Computed values

Within DFT-r2SCAN, CoFe (space group P-3m1) is found to have a formation energy of -0.18 eV/atom.
BaIrSnO6 (space group P312) was studied in DFT-HSE06 (remark: doubtful: it includes the strain energy of another functional's geometry), where its formation energy equals -1.51 eV/atom.
Within r2SCAN+rVV10, HfZrCu$_2$Ga$_2$ (space group P$\bar{6}$m2) (ordering with P$\bar{6}$m2 symmetry, 25% of pairs unlike) is found to have a formation energy of -0.48 eV/atom.
Within AM05, BiSbSTe$_2$ (space group Imm2) (remark: doubtful: it includes the strain energy of another functional's geometry) is found to have a formation energy of -0.05 eV/atom.
SrAu$_4$Bi$_4$ (space group I4/m) was studied in optB88-vdW (remark: doubtful: it includes the strain energy of another functional's geometry), where its formation energy equals -0.21 eV/atom.
Within MACE-MPA-0 (machine-learned potential), Sb$_3$Ga$_4$P$_6$As (space group R3m) is found to have a formation energy of -0.10 eV/atom.
Within DFT-HSE06, B5AlN4Sb2 (space group R3) (remark: doubtful: it includes the strain energy of another functional's geometry) is found to have a formation energy of -0.03 eV/atom.
Within DFT-PBEsol, ordered Hf$_{0.25}$Ti$_{0.75}$Ge (space group Pmmm) is found to have a formation energy of -0.53 eV/atom.
Within PBEsol+D3(BJ), ordered Cd$_{0.25}$Hg$_{0.75}$S (space group R3m) is found to have a formation energy of -0.42 eV/atom.
Within DFT (LDA), WPtS$_3$Te (space group P3m1) (remark: doubtful: it includes the strain energy of another functional's geometry) is found to have a formation energy of -0.40 eV/atom.
MgCdHg$_2$Se$_4$ (space group R3m) was studied in DFT-HSE06, where its formation energy equals -0.69 eV/atom.
Fr2AgCl6 (space group Fm-3m) was studied in DFT-r2SCAN, where its formation energy equals -1.17 eV/atom.